[r2SCAN+rVV10//rev-vdW-DF2] the reaction SiHF* → SiF* + H* on Si/Ti-terminated C54-TiSi2(131) (axes a < b < c) (remark: not checked against measurements): reaction energy E_rxn, non-interacting separate adsorbates = 0.21 eV
[r2SCAN] wurtzite Al0.67Sc0.33N containing 16.7 at.% gallium relative to total cations, (0001) film at 0% biaxial strain, one quasi-random Al24Sc16Ga8N48 cell, uniform polarization reversal through the layered hexagonal structure: spontaneous polarisation along c, taken as half the switched charge = 113.3 μC/cm2
[ωB97M-V//ωB97X-D3(BJ)] the gas-phase dissociative electron attachment e⁻ + SnCl3(O2CH) → SnCl2(O2CH)⁻ (rearranged) + Cl (remark: not checked against measurements): E_th (thermochemical, 0 K) = -0.47 eV
[ωB97M-V/C-PCM//B3LYP-D4 with no outer waters] aqueous equilibrium [AgCl2]⁻ + Cl⁻ ⇌ [AgCl3]²⁻ (remark: the same calculation in ωB97M-V/SMD missed its lab check): log10 of the stability constant at 25 °C = -0.1
[transition-state theory on ωB97M-V//r2SCAN+rVV10] dimerized (100) face of Si0.5Ge0.5 (2×1 reconstruction, every dimer atom singly H-terminated), reaction Si-H* + HfCl4 → Si-Cl* + HfHCl3, 1.22 nm² cell, gas at 10 Pa (remark: r2SCAN+rVV10 missed its lab check on sticking probabilities; one random arrangement of the alloy): lg(r_net / s⁻¹) per site, competing pathways excluded, T = 150 °C = -8.4, lg(r_net / s⁻¹) per site, competing pathways excluded, T = 250 °C = -6.8, lg(r_net / s⁻¹) per site, competing pathways excluded, T = 350 °C = -5.8, lg(r_net / s⁻¹) per site, competing pathways excluded, T = 450 °C = -5.0
[ωB97X-D3(BJ)] gaseous Sn(SiCl3)Cl3⁻, doublet, anion of: trichloro(trichlorosilyl)tin: Hirshfeld charge on Sn = 0.26 e, Hirshfeld charge on the trichlorosilyl ligand = -0.33 e, lowest partial atomic charge (Hirshfeld) on a lone chlorine attached to the central tin = -0.35 e, max. Hirshfeld charge per terminal Cl on central Sn = -0.29 e, Hirshfeld atomic spin population of tin = 0.37, Hirshfeld spin population on the trichlorosilyl ligand = 0.40
[r2SCAN + Kubo-Greenwood on PBEsol geometries] ZrN (space group Fm-3m), randomly placed Cl atoms on N sites, 12.0 per 100 lattice sites, or 24% of the N sites, atoms at rest, averaged over directions (remark: not checked against measurements): ρ_res = 83.4 μΩ cm, ρ_res/c (c = defect concentration) = 6.9 μΩ cm per % of sites
[r2SCAN] ZnGaInO4 (space group P2/m), W atom occupying a Ga lattice site, with its cations ordered, net spin 0 μB at charge +3 and 1 μB at charge +2 (remark: from an extrapolated curve; such barriers missed their lab check, and real ones can be far lower): classical barrier for electron capture at charge state +3 (configuration-coordinate diagram) = 0.09 eV, Marcus-theory energy barrier to electron capture, initial charge +3 = 0.09 eV, non-radiative hole-capture barrier by Marcus theory, starting from charge state +2 = 0.08 eV
[PBEsol] orthorhombic antipolar Hf0.5Zr0.5O2 (space group No. 61, Pbca) containing gallium on 6.25% of its cation sites and charge-balancing oxygen vacancies on 1.56% of its O sites, clamped to the polar phase's (001) plane at -3% biaxial strain, in its own lowest orientation, one quasi-random Hf15Zr15Ga2O63 cell (remark: not checked against measurements): ΔE relative to the polar Pca2_1 film = -69.2 meV per formula unit
[r2SCAN+rVV10] a-WO3 with 4.1 OH/nm² (W native oxide model), MoO2Cl2 adsorbed on a full inhibitor layer of bis(dimethylamino)dimethylsilane (bound by SiMe2(NMe2)2 + 2 H* → SiC4H13N* + C2H7N; 2.0 per nm²), less one molecule per cell,, 1.46 nm² cell (remark: not checked against measurements; one patch of a glass that a learned potential made): adsorption energy of the intact molecule, negative when bound = -1.43 eV
[B2GP-PLYP-D3(BJ)//ωB97X-D3(BJ)] gas-phase dissociative electron attachment e⁻ + AlCpH2 → AlH2 + Cp⁻ (remark: not checked against measurements): E_th (thermochemical, 0 K) = 1.54 eV
[HISS] β-Si3N4 (space group P63/m), S on N's site, on the N site with 3 Si neighbours at a mean 1.74 Å, net spin 0 μB at charge -1 and 1 μB at charge -2, in a metastable form at charge -1 (remark: it has rearranged away from the named sites; one charge is never the lowest (negative U); such values missed their lab check): reorganization energy in charge state -1, from the optimized geometry of charge state -2 = 1.26 eV, Huang-Rhys parameter for charge state -1, from the relaxed geometry of charge state -2 = 39, accepting-mode phonon energy ħΩ for charge state -1, along the -1/-2 configuration coordinate = 28 meV, reorganization energy in charge state -2, from the optimized geometry of charge state -1 = 1.34 eV, Huang-Rhys parameter for charge state -2, from the relaxed geometry of charge state -1 = 39, accepting-mode phonon energy ħΩ for charge state -2, along the -1/-2 configuration coordinate = 30 meV